Simulation summary

DFT-HSE06 gives MgGeSe2 (P-3m1) a formation energy of -0.71 eV per atom.
rev-vdW-DF2 gives Al1 As1 Hg1 Se1 Te3 (P1) a formation energy of -0.25 eV per atom.